Formula  Symmetry  System  Method  Result
RbPbBi intermetallic  P6_3mc  at the lattice parameters of RbSnBi  DFT (r2SCAN)  mean distance to the closest neighbouring atom 3.257 Å; average Pb-site bond length (3 nearest neighbors) 3.045 Å
InAl3STe5  Cm  at the lattice parameters of InSb3STe5  r²SCAN+rVV10  mean distance to the closest neighbouring atom 2.567 Å; average Al-site bond length (6 nearest neighbors) 3.017 Å
HfSTe  Aem2  +2.25% shear deformation between [001] and [010]  r²SCAN+D3(BJ)  mean distance to the closest neighbouring atom 2.643 Å; shortest Hf nearest-neighbour distance 2.530 Å; maximum first-shell bond length around hafnium 2.545 Å
NaGaGeSe4  I-4  on the lattice of AgGaGeSe4  DFT-PBEsol  mean distance to the closest neighbouring atom 2.428 Å; average Na-site bond length (4 nearest neighbors) 2.700 Å
Pt2Cu3  I4/mmm  on the lattice of Au2Cu3  DFT (r2SCAN)  mean distance to the closest neighbouring atom 2.604 Å; average Pt-site bond length (14 nearest neighbors) 2.812 Å
Mg2SnCdS4 (magnesium tin cadmium sulfide)  C2/m  at the lattice parameters of Mg2SnCdSe4  DFT-PBEsol  mean distance to the closest neighbouring atom 2.734 Å; average S-site bond length (6 nearest neighbors) 2.823 Å
SrBPO5  P3_221  at the lattice parameters of BaBPO5  DFT (r2SCAN)  mean distance to the closest neighbouring atom 1.642 Å; average Sr-site bond length (10 nearest neighbors) 2.833 Å
CrTiN2 (chromium titanium nitride)  Pm  at the lattice parameters of CrWN2  DFT-PBEsol  mean distance to the closest neighbouring atom 2.078 Å; average Ti-site bond length (6 nearest neighbors) 2.153 Å
In2Ga2N3As  P3m1  +1.6% axial strain along [0001] at fixed cross-section  DFT (r2SCAN)  mean distance to the closest neighbouring atom 2.080 Å; shortest N nearest-neighbour distance 1.946 Å; maximum first-shell bond length around nitrogen 2.199 Å
Sn2SeS3  Pmc21  on the lattice of Pb2SeS3  DFT (r2SCAN)  mean distance to the closest neighbouring atom 2.399 Å; average Sn-site bond length (8 nearest neighbors) 3.132 Å
Ca4Ni4Si3Ge  R3  under biaxial strain of +4.5% in the (0001) plane, other dimensions fixed  DFT (r2SCAN)  mean distance to the closest neighbouring atom 2.492 Å; shortest Ca nearest-neighbour distance 2.901 Å; maximum first-shell bond length around calcium 3.908 Å
IrPdSi (iridium palladium silicide)  P4/nmm  at the lattice parameters of IrNiSi  DFT (r2SCAN)  mean distance to the closest neighbouring atom 2.259 Å; average Pd-site bond length (12 nearest neighbors) 2.553 Å
Mg3ZnTi2Si2O12  P1  on the lattice of Mg3ZnGe2Si2O12  DFT (r2SCAN)  mean distance to the closest neighbouring atom 1.767 Å; average Ti-site bond length (4 nearest neighbors) 1.814 Å
corundum-type In2O3  R-3c  +4.5% shear strain between [1-100] and [11-20]  hybrid DFT (HSE06)  mean distance to the closest neighbouring atom 2.116 Å; shortest O nearest-neighbour distance 2.111 Å; maximum first-shell bond length around oxygen 2.287 Å
Sc2FeTl4Sn2  I4/mmm  on the lattice of Sc2FeAl4Sn2  DFT-PBEsol  mean distance to the closest neighbouring atom 2.568 Å; average Tl-site bond length (3 nearest neighbors) 2.634 Å
TiSi2O6  C2  +1.8% shear deformation between [001] and [010]  DFT (r2SCAN)  mean distance to the closest neighbouring atom 1.640 Å; shortest Si nearest-neighbour distance 1.616 Å; maximum first-shell bond length around silicon 1.624 Å
MgBeMn2Te4 (magnesium beryllium manganese telluride)  Cm  +4.5% axial strain along [010] at fixed cross-section  DFT-PBEsol  mean distance to the closest neighbouring atom 2.611 Å; shortest Mg nearest-neighbour distance 2.748 Å; maximum first-shell bond length around magnesium 2.830 Å
Bi5As4Se  Immm  on the lattice of Bi5As4Te  DFT (r2SCAN)  mean distance to the closest neighbouring atom 2.951 Å; average Se-site bond length (6 nearest neighbors) 3.150 Å
Au2HgSiSeTe3  P1  at the lattice parameters of Ag2HgSiSeTe3  DFT-PBEsol  mean distance to the closest neighbouring atom 2.541 Å; avg. 1NN shell distance (Au site) 2.758 Å
In4GaP4Bi  R3m  under biaxial strain of -3% in the (0001) plane, other dimensions fixed  DFT (r2SCAN)  mean distance to the closest neighbouring atom 2.493 Å; shortest P nearest-neighbour distance 2.344 Å; maximum first-shell bond length around phosphorus 2.536 Å
CdHgSSe  P3m1  under biaxial strain of -2.4% in the (0001) plane, other dimensions fixed  DFT (r2SCAN)  mean distance to the closest neighbouring atom 2.549 Å; shortest S nearest-neighbour distance 2.522 Å; maximum first-shell bond length around sulfur 2.530 Å
Pt4In3Sn intermetallic  Fmmm  at the lattice parameters of Pt4In3Ga  DFT-PBEsol  mean distance to the closest neighbouring atom 2.793 Å; average Sn-site bond length (8 nearest neighbors) 2.795 Å
chalcopyrite MgSiAs2  -  +1.5% shear deformation between [100] and [001]  hybrid DFT (HSE06)  mean distance to the closest neighbouring atom 2.418 Å; shortest Si nearest-neighbour distance 2.351 Å; maximum first-shell bond length around silicon 2.361 Å
rammelsbergite (NiAs2)  -  under biaxial strain of +2.25% in the (001) plane, other dimensions fixed  DFT (r2SCAN)  mean distance to the closest neighbouring atom 2.396 Å; shortest Ni nearest-neighbour distance 2.396 Å; maximum first-shell bond length around nickel 2.417 Å
Nb2MoNi  Fm-3m  on the lattice of Nb2MoRu  DFT-PBEsol  mean distance to the closest neighbouring atom 2.739 Å; average Ni-site bond length (8 nearest neighbors) 2.739 Å
Li2Ba2SbBi  P-6m2  +3% shear deformation between [0001] and [11-20]  hybrid DFT (HSE06)  mean distance to the closest neighbouring atom 3.105 Å; shortest Ba nearest-neighbour distance 3.603 Å; maximum first-shell bond length around barium 3.731 Å
B5AlN4As2  R3  at the lattice parameters of B5AlN4P2  DFT (r2SCAN)  mean distance to the closest neighbouring atom 1.622 Å; avg. 1NN shell distance (As site) 1.999 Å
CuAg3Au3In3 intermetallic  P3m1  at the lattice parameters of CuNi3Au3In3  DFT-PBEsol  mean distance to the closest neighbouring atom 2.549 Å; average Ag-site bond length (11 nearest neighbors) 2.734 Å
Hf2Ge2TiO10  R3m  on the lattice of Hf2Zr2TiO10  DFT (r2SCAN)  mean distance to the closest neighbouring atom 2.056 Å; average Ge-site bond length (8 nearest neighbors) 2.142 Å
Ni3Au2CuSn2 intermetallic  Pm  +2.4% axial strain along [100] at fixed cross-section  DFT (r2SCAN)  mean distance to the closest neighbouring atom 2.637 Å; shortest Cu nearest-neighbour distance 2.622 Å; maximum first-shell bond length around copper 3.012 Å
CoAgCuAl intermetallic  Pmmm  at the lattice parameters of PtAgCuAl  DFT (r2SCAN)  mean distance to the closest neighbouring atom 2.640 Å; average Co-site bond length (12 nearest neighbors) 2.740 Å
IrPtAg2Al4 intermetallic  P4mm  +3% axial strain along [100] at fixed cross-section  DFT (r2SCAN)  mean distance to the closest neighbouring atom 2.705 Å; shortest Al nearest-neighbour distance 2.597 Å; maximum first-shell bond length around aluminum 3.130 Å